Computed values

a-HfO₂ with an OH site density of 6.7 sites/nm², reaction [C4H9S]* + Hf(OtBu)4 → OtBu* + [C4H9S]Hf(OtBu)3 (Hf(OtBu)4 = tetrakis(tert-butoxo)hafnium) at a full inhibitor layer of butanethiol (bound by BuSH + OH* → C4H9S* + H2O; 3.3 per nm²), less one molecule per cell,, 1.19 nm² cell / r2SCAN+rVV10 (remark: not checked against measurements; one patch of a glass that a learned potential made) / ΔE_rxn (separated reactants → separated products) 1.24 eV